First-principles data

compound; symmetry; case; theory; remark; result
ZnBi2; P-3m1; -; r2SCAN; -; volume 27.5 Å³/atom
Ag2CuAu9; C2/m; -0.75% biaxial strain in the (100) plane; HSE06; -; "density of states within about 0.4 eV of the Fermi level 0.229 states/eV per atom; energy relative to the unstrained cell 1.314 meV/atom; mean in-plane stress, positive in tension -1.551 GPa"
Na2PtS2; Immm; -; HSE06; -; "lattice constant a 3.518 Å; lattice constant b 6.711 Å; lattice constant c 8.488 Å; density 5.057 g/cm³; mean distance to the nearest neighbour 2.604 Å; shortest distance from Pt to its first shell of neighbours 2.348 Å"
Rb2NaSbO4; I-4; at the lattice parameters of K2NaSbO4; HSE06; doubtful: it relaxed to a cell whose proportions differ from the given one's by over 8%; calculated smallest direct gap 4.567 eV
Ni2GaS3; Cc; -; PET-OMat-S (machine-learned potential); -; formation energy -0.45 eV/atom
Hg2Mg5S4Se3; R3m; -; PBEsol; -; calculated band gap 0.33 eV
InAl2GaSb3As; Pm; -; PBEsol; -; volume 28.7 Å³/atom
Cs5AuO2Te; P4/mmm; -; SCAN+rVV10; -; mean electron effective mass 1.00 m_e
Tl3SeO4F; I4/mcm; -; PBEsol; -; hole mass (harmonic mean over directions) 0.833 m_e
ScKS2O8; C2/m; -; MACE-MPA-0 (machine-learned potential); -; volume 15.6 Å³/atom
MoCr4Al; F-43m; -; PET-OMat-S (machine-learned potential); -; bulk modulus 224 GPa
Cd2PtSn; Cmc21; -; r2SCAN; -; volume 21.1 Å³/atom
W5V2; I4/mmm; -; PBEsol; -; calculated band gap 0.00 eV
CaPd4O8; R-3m; -; LDA; doubtful: the average over energy may be far from the value at the Fermi level itself, and can even change the other way; density of states within about 0.4 eV of the Fermi level 0.749 states/eV per atom
Hf2FeIn; P4/mmm; -; PET-OMat-S (machine-learned potential); -; lowest optical phonon at the zone centre (negative if imaginary) 58.13 cm⁻¹
CeAuGe; P63mc; -1.6% biaxial strain parallel to (11-20); PBEsol; -; strain normal to the (11-20) plane 1.367 %
Au2AgCu2Zn2; C2/m; -; PBEsol; -; volume 14.3 Å³/atom
TiNb2TaSi4; Pmm2; -; PET-OMAD-S (machine-learned potential); -; lowest optical phonon at the zone centre (negative if imaginary) 82.75 cm⁻¹
MoReS4; Pmmn; -; r²SCAN+SOC; doubtful: it includes the strain energy of another functional's geometry; formation energy -0.68 eV/atom
In5GaP4Sb2; Pmm2; +1.6% biaxial strain in the (010) plane; PBEsol; -; "energy relative to the unstrained cell 4.339 meV/atom; mean in-plane stress, positive in tension 1.663 GPa"
Pt3Cu4; R3m; (0001)-plane biaxial strain: +2%, cell clamped out of plane; r2SCAN; -; "density of states within about 0.2 eV of the Fermi level 0.494 states/eV per atom; mean in-plane stress, positive in tension 8.780 GPa"
CdI2-type nickel(IV) oxide; -; -; r²SCAN+rVV10; doubtful; hole mass (harmonic mean over directions) 3.358 m_e
Mg3RuPd2Sn3; P-62m; -; PET-OMAD-S (machine-learned potential); -; "shear modulus (Hill average) 42.05 GPa; Young's modulus (Hill average) 110.7 GPa; elastic constant C11 166.8 GPa; elastic constant C12 93.34 GPa; elastic constant C13 69.86 GPa; elastic constant C33 124.3 GPa"
Co2Cu7; P-31m; -; PBEsol; -; formation energy 0.08 eV/atom